hydroxylated monoclinic HfO2(-111), with 2.3 terminal OH and 2.3 bridging OH per nm², Br atom (bonded to Hf) of intact adsorbed HfBr4, coverage 0.76 per nm² | r2SCAN+rVV10 (remark: at best metastable, as a reacted form is lower; a bond of the surface opens) | Br–Hf bond length 2.53 Å | z coordinate relative to the highest non-hydrogen atom of the slab without adsorbate 2.9 Å